La3PdAu2Hg2In [Amm2] by r2SCAN => mean Bader basin volume (La) 22.5 Å³, mean Bader basin volume (Pd) 21.5 Å³, mean Bader basin volume (Au) 28.5 Å³, mean Bader basin volume (Hg) 26.8 Å³, mean Bader basin volume (In) 23.8 Å³